Simulation summary

When a neutral vacant gold site (next to 1 Au and 2 Ga) in Au₃GaSr₂ in Pmm2 (24-atom cell, from the pure elements) is calculated with DFT (PBEsol), the defect formation energy is 1.43 eV.

When the (001) surface of Ca2SiS4 in Fddd (11.2 Å film) is calculated with BLYP (remark: doubtful: it includes the strain energy of another functional's geometry), the E_surf is 0.30 J m-2.

When a neutral vacant cadmium site (site 2 of 3) in Cd₆S₅Se in P31m (36-atom cell) is calculated with DFT (PBEsol) (remark: doubtful), the net spin magnetisation per cell is 0.498 Bohr magnetons and the largest local spin magnetic moment μ_spin is 0.129 Bohr magnetons.

When CFe₃Mg in Pm3̄m is calculated with SevenNet-0 (machine-learned potential), the Hill-averaged shear modulus GH is 69.62 GPa, the aggregate Young's modulus Y (VRH) is 184.2 GPa, the elastic stiffness coefficient c11 is 333.7 GPa, the elastic stiffness coefficient c12 is 92.54 GPa, the elastic stiffness coefficient c44 is 47.38 GPa and the ν_VRH is 0.323.

When neutral antisite lead on the iodine sublattice (site 1 of 3) in AsI₅Pb₄ in P1̄ (30-atom cell, from the pure elements) is calculated with DFT (LDA) (remark: doubtful: it includes the strain energy of another functional's geometry), the defect formation energy is 3.18 eV.

We ran DFT (PBEsol) on HfZr2Ti2N5 in Immm and found that its average DOS within approximately ±0.4 eV of the Fermi level is 0.393 states/eV per atom.

When CuGaGeZr₆ in P6̄ is calculated with DFT (r2SCAN), the density ρ is 6.913 g cm⁻³, the mean NN distance is 2.785 Å, the lattice parameter along the a axis is 7.627 Å, the cell length c is 3.591 Å, the mean interatomic distance between gallium and its 9 nearest neighbouring atoms is 2.935 Å and the mean interatomic distance between germanium and its 9 nearest neighbouring atoms is 2.886 Å.

We ran DFT (PBEsol) on MgZnPb4Sn4Te10 in Pm and found that its density ρ is 7.151 g cm⁻³, its mean NN distance is 2.995 Å, its lattice parameter along the a axis is 7.622 Å, its b-axis lattice constant is 4.469 Å, its cell length c is 18.32 Å and its conventional-cell β is 96.73 deg.

We ran SCAN+rVV10 on Al₂Ni₂Se₅ in P3̄m1 (remark: not the ground state; doubtful: it includes the strain energy of another functional's geometry) and found that its ΔHf is -0.58 eV/atom.

When GaAl3As4 in P3m1 is calculated with hybrid DFT (HSE06), the calculated largest spacing between adjacent energy levels near the Fermi level is 1.892 eV and the calculated ε(lowest unoccupied) − ε(highest occupied) is 1.892 eV. Experiment gives Ga0.25Al0.75As (alloy, F-43m) a band gap of 2.0 eV (300 K, indirect, Schottky barrier photoresponse).

When ordered In₀.₆Ga₀.₂Al₀.₂As₀.₆Sb₀.₄ in Cm is calculated with MACE-MPA-0+D3(BJ) (machine-learned potential), the incompressibility is 54 GPa.

We ran GLLB-SC on C₂SiTi in P3m1 and found that its calculated minimum direct band gap is 2.101 eV.

We ran hybrid DFT (HSE06) on La substituting for Sr (site 1 of 2) in Sr2CrN3 in P-1 (1 in 12) (remark: doubtful) and found that its calculated largest spacing between adjacent energy levels near the Fermi level is 1.462 eV.

When Bi2Sb2S3Te3 in P2/m is calculated with DFT (LDA) (remark: doubtful: the gap is so narrow that the bands may be crossed or inverted), the calculated bandgap energy is 0.09 eV.

We ran DFT (r2SCAN) on the (110) surface of ScZrNi2 in Fm-3m (8.9 Å film) and found that its E_surf is 1.42 J m-2.

When a neutral vacant gold site (site 3 of 5) in AgAu₁₂Zn₃ in P4/mmm (32-atom cell, from the pure elements) is calculated with DFT (r2SCAN), the defect formation energy is 0.41 eV.